Simulation summary

Ta (P4<sub>2</sub>/mnm, No. 136), copper interstitial migration by optB86b-vdW on r²SCAN geometries (remark: not checked against measurements; activation energies built on it missed their lab check) => migration energy along [001] 0.86 eV, activation energy for migration in three dimensions 0.99 eV
ZrAl (Cmcm, No. 63), Al–vacancy pair on the Zr sublattice by r²SCAN (remark: this method missed its lab check on diffusion in compounds; its lowest form is Al vacancy plus 2 × Al on Zr's site; a lower path may exist; uses lower magnetic states in which it wasn't relaxed) => migration energy E<sub>m</sub> (∥ b) 2.15 eV, activation energy for diffusion along b (formation + migration), stoichiometric crystal at 300 °C 6.15 eV, transition-state energy for migration along the b axis, referenced to the unreconstructed defect 2.04 eV
Al<sub>3</sub>Zr (I4/mmm, No. 139), interstitial zirconium (Zr<sub>i</sub>), Al3Zr-type structure by r²SCAN (remark: this method missed its lab check on diffusion in compounds; its lowest form is Zr on Al's site plus Al interstitial) => E<sub>m</sub> in the basal plane 1.93 eV, sum of defect formation energy and basal-plane migration barrier, stoichiometric crystal at 300 °C 5.61 eV, energy of the saddle point for in-plane (basal) diffusion above the unreconstructed defect configuration 1.90 eV
Cu vacancy on Al-terminated C2/m CuAl(11-1), surface atoms shifted to the lowest-energy configuration found at the cut's own periodicity, cell setting with β = 125° by RPBE (remark: the same calculation in r2SCAN missed its lab check on pure metals' adatoms; its lowest form is Al vacancy plus Al on Cu's site; a lower path may exist; this form of the face wouldn't be stable in equilibrium) => migration energy along [1-10] 1.20 eV, E<sub>TS</sub> − E(unreconstructed defect) for migration along [1-10] 0.67 eV, E<sub>m⊥</sub>, migration barrier perpendicular to the [1-10] direction 1.69 eV, E<sub>TS</sub> − E(unreconstructed defect) for migration across [1-10] 1.16 eV
diffusion of the Co vacancy in bulk CoSi2 by r²SCAN (remark: this method missed its lab check) => activation energy for migration 2.63 eV
TaSi<sub>2</sub> (P6<sub>2</sub>22, No. 180), nickel diffusion via vacancies, on the Si sublattice, in a pair with one Si vacancy by RPBE on r²SCAN geometries (remark: not checked against measurements; activation energies built on it missed their lab check) => migration energy along [001] 0.98 eV, E<sub>m</sub> (3D), upper bound 1.06 eV, highest saddle-point energy for solute jumps, relative to the most stable solute–vacancy pair 0.98 eV
wurtzite AlN (P6<sub>3</sub>mc, No. 186), V<sub>Al</sub>-mediated Sn<sub>Al</sub> diffusion, path: the lowest for long-range travel within one plane, charge -2 by HSE (remark: not checked against measurements) => migration energy barrier 2.71 eV
TiSi2 (Fddd), Ti-Si divacancy, with a the shortest axis and c the longest by GGA-PBEsol (remark: the same calculation in r2SCAN missed its lab check on diffusion in compounds; a lower path may exist) => E<sub>m</sub> (∥ a) 1.47 eV, diffusion activation energy Q along the a axis, defect formation plus migration, stoichiometric composition at 300 °C 6.19 eV, migration energy E<sub>m</sub> (∥ b) 1.47 eV, activation energy for diffusion along b (formation + migration), stoichiometric crystal at 300 °C 6.19 eV, activation energy for migration along [001] 1.47 eV, defect formation energy plus migration barrier along the c axis, stoichiometric crystal at 300 °C 6.19 eV